CoNi₅ in Cmmm; EAM (force field); shear modulus (Hill average) 81.69 GPa; Young's modulus (Hill average) 212.8 GPa; Poisson's ratio (Hill average) 0.303; longitudinal speed of sound in a polycrystal 5.692 km/s; transverse speed of sound in a polycrystal 3.027 km/s; elastic Debye temperature 453.6 K
ordered Cs₀.₂Rb₀.₈Cl in Immm; GGA-PBEsol; shear modulus (Hill average) 7.92 GPa; Young's modulus (Hill average) 20.40 GPa; highest zone-centre vibration of the computed cell 149.6 cm⁻¹; Poisson's ratio (Hill average) 0.287; longitudinal speed of sound in a polycrystal 2.982 km/s; transverse speed of sound in a polycrystal 1.629 km/s
AgAuCaLa in F4̄3m; PET-OMat-S (machine-learned potential); shear modulus (Hill average) 20.62 GPa; Young's modulus (Hill average) 54.62 GPa; elastic constant C11 74.57 GPa; elastic constant C12 40.57 GPa; elastic constant C44 23.46 GPa; Poisson's ratio (Hill average) 0.325
CuPt₅Zn₂ in I4/mmm; PET-OMAD-S (machine-learned potential); shear modulus (Hill average) 63.12 GPa; Young's modulus (Hill average) 172.1 GPa; elastic constant C11 298.7 GPa; elastic constant C12 134.0 GPa; elastic constant C13 194.2 GPa; elastic constant C33 244.1 GPa